DFT results

Ir4Rh5 (space group I4/mmm) by DFT-LDA -> density of states N(E) averaged over approximately EF ± 0.2 eV 1.055 states/eV per atom